Calculated properties

Formula	Symmetry	Case	Functional	Remark	Result
MoCl5 adsorbed on OH/H2O-terminated GaN(0001), 3 OH and 1 H2O per 4 top Ga atoms	-	coverage 0.95 per nm², intact	rev-vdW-DF2//r2SCAN+rVV10	not checked against measurements; the slab has an unscreened polarization field; the surface is metastable, as it has a lower form; at best metastable, as a reacted form is lower in r2SCAN+rVV10; a bond of the surface opens	adsorption energy (negative if bound) -1.55 eV
SrO-terminated (001) surface of tetragonal SrTiO3, bare before adsorbing 7.4 HBr per nm²	-	1.21 nm² cell	r2SCAN+rVV10	a rebuilt layer, which a real surface needn't reach	mean Bader charge before the modification (surface O bonded to 1 H of the added atoms) -1.38 e; mean Bader charge after the modification (surface O bonded to 1 H of the added atoms) -1.33 e; mean length of the intact back bonds to Sr, Ti before the modification (surface O bonded to 1 H of the added atoms) 2.440 Å; mean length of the intact back bonds to Sr, Ti after the modification (surface O bonded to 1 H of the added atoms) 2.463 Å
cubic C	#227	pair made of a beryllium substitutional and an oxygen substitutional (Be_C–O_C), charge +1, spin 1/2, about Cs symmetry, nucleus: C with 4 C at 1.53 to 1.55 Å, 4.02 Å from the atom with the most spin, mean of 2 alike	PBEsol on HSE06 geometries	-	isotropic ¹³C hyperfine coupling a 5.18 MHz; axial ¹³C hyperfine coupling b (A∥ = a + 2b) 3.38 MHz; net spin on the atom (in its Voronoi cell) 0.023 electrons
amorphous Ga2O3 (a-Ga2O3)	-	O atom (of a hydroxyl; neighbours Ga at 1.89 Å (which has 5 O), Ga at 1.99 Å (4 O); H at 0.987 Å; 0.99 Å from the defect) at interstitial H (charge -1; as a hydroxyl; nearest metals Ga at 2.4 Å, Ga at 2.5 Å, Ga at 2.7 Å, Ga at 2.7 Å and Ga at 2.8 Å)	HSE06 on r2SCAN geometries	such values missed their lab check; a learned potential made the glass; metals trap two of the electrons; the sign means little, as η is near 1	quadrupole coupling C_Q of ¹⁷O -5.14 MHz; field-gradient asymmetry η 0.93